DFT results

formula; case; theory; remark; base-10 logarithm of the product desorption rate constant in s⁻¹ at 250 °C; log10 of the reaction probability at 250 °C
a-HfO₂ (6.7 OH/nm²); "reaction O-H* + HfI4 → O-HfI3* + HI at a full inhibitor layer of (dimethylamino)trimethylsilane (bound by SiMe3(NMe2) + H* → SiC3H9* + C2H7N; 2.5 per nm²), 1.19 nm² surface unit cell, gas-phase pressure of 10 Pa"; transition-state theory on r2SCAN+rVV10; "not checked against measurements; one patch of a glass that a learned potential made; with estimated vibrations"; 12.3; -9.9